Calculated properties

Crystal & Case & Functional & Remark & Result \\
\hline
α-cristobalite SiO2(101) with 4.9 single silanols per nm² & surface O atom (bonded to Si, and to W of the adsorbate; 0.4 Å below the adsorbate-free surface's top heavy atom) beside the adsorbed product of the step O-W(NtBu)2(NMe2)* + H2O → O-W(NtBu)2(OH)* + HNMe2 (earlier: W(NtBu)2(NMe2)2 binds at O-H and loses NMe2 as HNMe2), coverage 0.61 per nm² & PBEsol ΔSCF on r2SCAN+rVV10 geometries & its lab check passed, but had no case like this; the product may have lower forms & core-level O 1s binding energy (from the vacuum level of the adsorbate-free surface, calibrated to one measured line) 537.15 eV; core-level O 1s binding-energy shift (relative to the substrate's own line) -0.79 eV \\
hydroxylated ($\bar{1}$11) surface of monoclinic HfO$_2$ with 2.3 terminal and 2.3 bridging OH groups per nm² & surface O atom (bonded to 3 Hf, and to Zr of the adsorbate; 1.2 Å below the adsorbate-free surface's top heavy atom) beside reacted ZrCl4 (split into Cl3Zr (on Hf and O) and Cl (on Hf)), adsorbed at an areal density of 0.76/nm² & HSE06 ΔSCF on r2SCAN+rVV10 geometries & its lab check passed, but had no case like this; other products may be lower & core-level O 1s binding energy (from the vacuum level of the adsorbate-free surface, calibrated to one measured line) 535.00 eV; core-level O 1s binding-energy shift (relative to the substrate's own line) -0.20 eV \\
a-Al$_2$O$_3$ (7.2 OH/nm²) & surface O atom (bonded to H and 2 Al; donating an H bond to Cl; 2.4 Å below the adsorbate-free surface's top heavy atom) beside intact adsorbed AlMe2Cl, adsorbed at an areal density of 0.90/nm² & PBEsol ΔSCF on r2SCAN+rVV10 geometries & its lab check passed, but had no case like this; one small patch, and a learned potential made the glass; the surface is metastable, as it has a lower form; a bond of the surface opens & core-level O 1s binding energy (from the vacuum level of the adsorbate-free surface, calibrated to one measured line) 538.22 eV; core-level O 1s binding-energy shift (relative to the substrate's own line) 2.18 eV \\
bare a-InGaZnO$_4$ & surface O atom (bonded to Ga, and to Ta of the adsorbate; 0.2 Å below the adsorbate-free surface's top heavy atom) beside intact adsorbed TaCl5, adsorbed at an areal density of 0.86/nm² & r2SCAN ΔSCF on r2SCAN+rVV10 geometries & its lab check passed, but had no case like this; one small patch, and a learned potential made the glass; partly dissociated, with a bond stretched by over 18%; a bond of the surface opens & core-level O 1s binding energy (from the vacuum level of the adsorbate-free surface, calibrated to one measured line) 536.94 eV; core-level O 1s binding-energy shift (relative to the substrate's own line) 0.90 eV; initial-state part of the O 1s shift (relative to the substrate's own line) 0.80 eV; final-state (screening) part of the O 1s shift (relative to the substrate's own line) 0.10 eV \\
H/Si(100)-(2×1) (1 ML, one H per dimer atom) & O atom (in C3CoNO4; bonded to C; one of 3 alike) of reacted Co(CO)3(NO) (inserted into a surface Si-Si bond), adsorbed at an areal density of 0.85/nm² & PBEsol ΔSCF on r2SCAN+rVV10 geometries & its lab check passed, but had no case like this; other products may be lower; less sure, as electrons probably drifted into a level that the hole pulls down & core-level O 1s binding energy (from the vacuum level of the adsorbate-free surface, calibrated to one measured line) 537.95 eV \\